First-principles data

We ran PET-OMat-S (machine-learned potential) on CoNiCu2Al4 [P4/mmm] (1 + 1 superlattice) and found that its ΔHf is -0.43 eV atom⁻¹.